amorphous HfO2 film surface with an areal OH density of 6.7/nm², reaction O-H* + MoOF4 → O-MoF4(OH)*, 1.19 nm² periodic slab model / HSE06-D3(BJ)//r2SCAN+rVV10 (remark: r2SCAN+rVV10 missed its lab check on barriers; a higher saddle may lie on the way; includes a rearrangement of the surface; one patch of a glass that a learned potential made; other bonds change too; the adsorbed molecule has a nearly broken bond; the saddle may be that of another motion) / activation energy E_a referenced to the adsorbed state: 1.38 eV
otherwise H-covered Si(001)-2×1, strained by −3.0% in its plane, reaction Cl* + H* → HCl(g) (recombinative desorption) at the two atoms of one dimer (Si-Cl and Si-H), 2.22 nm² cell / RPBE//r2SCAN+rVV10 (remark: r2SCAN+rVV10 missed its lab check on barriers; the saddle may be that of another motion) / activation energy: 2.48 eV / reverse activation energy from the adsorbed products: -0.01 eV / overall reaction barrier, maximum energy rise from any state to a subsequent state, including product desorption: 2.49 eV
Si(001)-(2×1) with all other surface sites capped by H, reaction SiH2Cl2(g) → SiH2Cl* + Cl* (dissociative adsorption; SiH2Cl goes to the Ge atom and Cl to the Si atom) at the two atoms of one dimer (bare Si and bare Ge), 2.36 nm² simulation cell / HSE06-D3(BJ)//r2SCAN+rVV10 (remark: r2SCAN+rVV10 missed its lab check on barriers) / E_a (relative to the adsorbed state): 0.12 eV / E_TS relative to separated reactants: -0.44 eV / E_a,rev: 1.83 eV / max(E_j − E_i) over all states i and later states j of the reaction path: 0.12 eV
clean TiN(100), reaction SiMe(NMe2)3 → SiMe(NMe2)2* + NMe2* (SiMe(NMe2)3 = tris(dimethylamino)(methyl)silane), 1.16 nm² periodic slab model / r2SCAN+rVV10 (remark: this method missed its lab check on barriers) / activation energy E_a referenced to the adsorbed state: 0.61 eV / E_TS relative to the separated reactants: -0.70 eV
pristine Rh(111) surface, reaction InMe3 → InMe2* + Me* (dissociative adsorption), 0.99 nm² simulation cell / r2SCAN+rVV10 (remark: this method missed its lab check on barriers; no saddle was found; r2SCAN+rVV10's magnetism here may be an artefact) / E_a from the start of the path: 0.00 eV
α-cristobalite SiO2(101) with 4.9 single silanols per nm², reaction O-H* + HfBr4 → O-HfBr3* + HBr (first ligand exchange), 1.63 nm² cell / r2SCAN+rVV10 (remark: this method missed its lab check on barriers; a lower path may exist) / E_a (relative to the adsorbed state): 0.71 eV / E_TS relative to separated reactants: -0.40 eV / E_a,rev (from an intermediate): 0.63 eV / overall reaction barrier, maximum energy rise from any state to a subsequent state, including product desorption: 0.71 eV
pristine Mo(110), reaction MoCl5 → MoCl4* + Cl* at a full inhibitor layer of imidazole (bound by imidazole → C3H3N2* + ½ H2; 5.9 per nm²), 1.54 nm² periodic slab model / r2SCAN+rVV10 (remark: not checked against measurements; the adsorbed precursor is ionized, so this holds only at about one per cell) / activation energy E_a referenced to the adsorbed state: 1.74 eV
otherwise H-covered Ge(001)-2×1, reaction SiH3* → SiH* + H2(g) (elimination from an adsorbed fragment; the group's H leaves with one of its own H atoms) at the two atoms of one dimer (Ge-SiH3 and Ge-H), 2.56 nm² cell / ωB97M-V//r2SCAN+rVV10 (remark: not checked against measurements) / activation energy: 2.27 eV / reverse activation energy from the adsorbed products: 0.24 eV